Computed values

a freestanding HfO$_2$ membrane with (001) faces and 6 cation layers, derived from the centrosymmetric Pbcn polymorph (Miller indices referred to a 4.9 × 5.7 × 5.2 Å cell, clean surface) was studied in one-shot HSE06 on r2SCAN+rVV10 orbitals and geometries (remark: not checked against measurements; the k-mesh can miss a band edge), where its depth of the bulk conduction band minimum below the mean vacuum level of the two faces equals 1.83 eV. an unsupported (001) nanosheet comprising 6 cationic layers of m-ZrO$_2$ (P21/c) (uncapped, biaxial strain: +3%) was studied in one-shot HSE06 on r2SCAN+rVV10 orbitals and geometries (remark: not checked against measurements; the k-mesh can miss a band edge), where its depth of the bulk conduction band minimum below the mean vacuum level of the two faces equals 2.90 eV. a free-standing (100) film of 6 cation layers cut from polar orthorhombic (Pca21) Hf0.5Zr0.5O2 (polar axis c, Hf and Zr in alternate planes, with 4 H2O taken up on each face per 26 Å² cell) was studied in r2SCAN+rVV10 (remark: not checked against measurements; some molecules are loosely bound and turn easily; sensitive to the arrangement of H; the k-mesh can miss a band edge), where its electron affinity (EA) based on the bulk conduction band edge, on the face with positive polarisation charge equals 1.05 eV and its electron affinity from the bulk CBM at the negative polar surface equals 1.32 eV.